W [Im-3m], ledge along [01-1] characteristic of vicinal planes tilted towards (111) from the (211) face, no reconstruction, monolayer-high, from the (322) vicinal surface with 9.1 Å wide terraces; LDA on rescaled PBEsol geometries (remark: the same calculation in r2SCAN+rVV10 missed its lab check; not converged with the slab's thickness or the k-mesh; depends on the convention for the terraces' area, here their perpendicular projection); step formation energy per period: 435 meV; step formation energy per length: 97.9 meV/Å
Co [P6_3/mmc], [0001]-oriented step edge on the (10-10) face, (3-1-20) vicinal slab, no reconstruction, step height 1 layer, terrace width 6.1 Å, short first interlayer spacing on the terrace, lowest-energy step-edge termination (PBEsol), minimum coordination number 7 at Co; r2SCAN+rVV10 on rescaled PBEsol geometries (remark: this method missed its lab check); step formation energy per period: 479 meV; step formation energy per length: 119.7 meV/Å